Calculated properties

cubic molybdenum monocarbide (MoC) (F-43m, cubic) was studied in r²SCAN, where its cell volume per atom equals 12.8 Å³ per atom.

The (20-1) surface of SrPd3P2 (C2/m) was studied in r²SCAN, where its E<sub>surf</sub> equals 0.94 J/m^2.

Within r²SCAN, tetragonal LiSSb (P4/nmm, tetragonal) is found to have a heat of formation of -0.82 eV/atom.

Within r²SCAN, NiAs-type titanium monoantimonide(10-12) (P6<sub>3</sub>/mmc, hexagonal) is found to have an E<sub>surf</sub> of 1.15 J/m^2.

Within r²SCAN, monoclinic Ca<sub>2</sub>O<sub>5</sub>Te (C2/c, monoclinic) is found to have a cell volume per atom of 13.3 Å³ per atom.

Within r²SCAN, NiSbAs (P213) is found to have a cell volume per atom of 18.1 Å³ per atom.

The (201) surface of Ag2B2Se3S (C2) was studied in r²SCAN, where its E<sub>surf</sub> equals 0.32 J/m^2.

BaBi2O6 (P-31m) was studied in r²SCAN, where its high-frequency dielectric constant ε<sub>∞</sub> equals 3.98.

Within r²SCAN, CuNiGe2O6 (P-1) is found to have a cell volume per atom of 10.8 Å³ per atom.

Within a learned potential, in random cells that it relaxed and DFT didn't, tetragonal Al<sub>4</sub>NiZn (I4<sub>1</sub>/amd, tetragonal) (pair: Al Zn) is found to have a chemical ordering energy from an ML potential on its own optimized structures, without DFT reoptimization of 98 meV/atom.

CrB-type tantalum monoboride(001) was studied in r²SCAN, where its electron work function equals 3.60 eV. In experiments on TaB (Cmcm), the work function is 2.9 eV.

Within G0W0@HSE06, BaNb2O3(AsO4)2 (R-3m) is found to have a lowest direct HSE06+G0W0 bandgap of 4.62 eV and a minimum direct gap minus fundamental gap (G0W0 on HSE06) of 0.00 eV.

Within r2SCAN+rVV10, BiGeSe (C2/m) is found to have a heat of formation of -0.08 eV/atom.

trigonal GeLi<sub>4</sub>Mg(10-12) (P-3m1, trigonal) was studied in r²SCAN, where its E<sub>surf</sub> equals 0.54 J/m^2.

orthorhombic AsCuTe (Pnma, orthorhombic) was studied in r2SCAN+rVV10, where its cell volume per atom equals 24.3 Å³ per atom.

Within r²SCAN, Cu2MgSe2 (P-3m1) is found to have a cell volume per atom of 17.8 Å³ per atom.

Within r²SCAN, tetragonal As<sub>2</sub>CoLa(101) (P4/nmm, tetragonal) is found to have an E<sub>surf</sub> of 0.93 J/m^2.

Within r²SCAN, monoclinic Al<sub>3</sub>N<sub>4</sub>Sc(31-3) (Cm, monoclinic) is found to have an E<sub>surf</sub> of 1.93 J/m^2.

A (0001) slab of trigonal magnesium phosphide (Mg<sub>3</sub>P<sub>2</sub>) (P-3m1, trigonal) was studied in r²SCAN, where its E<sub>surf</sub> equals 0.75 J/m^2.

CsLiMgS2 (I-4m2) was studied in HSE06, where its computed band gap equals 4.35 eV.

Within r²SCAN, Zr2PbC (P63/mmc) is found to have a bulk modulus B<sub>0</sub> of 125 GPa.

Within r²SCAN, trigonal Al<sub>2</sub>Ga<sub>3</sub>La<sub>3</sub>O<sub>14</sub>Sn (P321, trigonal) is found to have a bulk modulus B<sub>0</sub> of 139 GPa.

Within r²SCAN, the (100) surface of La3CoSi2 (Pnma) is found to have an E<sub>surf</sub> of 0.90 J/m^2.

NaCl-type strontium telluride was studied in r²SCAN, where its density equals 4.74 g/cc, its ΔE vs. competing phases equals -338 meV/atom and its cohesive energy E<sub>c</sub> equals 4.07 eV/atom. Measurements on it find a density of 4.83 g/cm³ (rock-salt) and a cohesive energy of 660 kJ/mol (heats of formation).